First-principles data

Crystal & Space group & Case & Method & Remark & Result \\
\hline
trigonal Te & - & point defect Ge_Te & HSE & - & Ge–Te nearest-neighbour bond length for charge -1 2.72 Å; Ge off-site displacement, q = -1 0.12 Å; Ge–Te nearest-neighbour bond length for charge -2 2.75 Å; Ge off-site displacement, q = -2 0.16 Å \\
Ru & P6_3/mmc & point defect Na_Ru & r²SCAN & - & net Bader charge of sodium 0.73 e; Na magnetic moment 0.0 μB; trace of the relaxation volume tensor 3.0 Å^3; nearest Na–Ru separation 2.70 Å \\
HfCl4 adsorbed on Si-terminated HfSi(210) (axes b < c < a) & - & - & detailed balance with unit sticking on RPBE//rev-vdW-DF2 & the same calculation in rev-vdW-DF2 missed its lab check on binding energies & log₁₀ of the desorption rate coefficient in s⁻¹ at 200 °C 6.8; log₁₀ of the desorption rate coefficient in s⁻¹ at 300 °C 8.6; log₁₀ of the desorption rate coefficient in s⁻¹ at 400 °C 9.8 \\
Ba-doped m-ZrO2 (P21/c), 3.12 cat% Ba, with 1.56% compensating O vacancies & - & lattice-matched to the polar phase's (001) plane under 0% biaxial strain, own minimum-energy orientation, cation disorder from a single Zr31BaO63 SQS & HSE06 on r2SCAN+rVV10 geometries & not checked against measurements & theoretical band gap (counting any defect levels) 5.29 eV \\